Computed values

Formula  Space group  Case  measured  Theory  Calculated electronic band gap [eV]
tetragonal tungsten trioxide  P4/nmm  (001) in-plane biaxial strain of +1.5%, no out-of-plane cell relaxation  unstrained WO3 (phase not stated): band gap = 2.7 eV (indirect, approximate)  LDA  0.48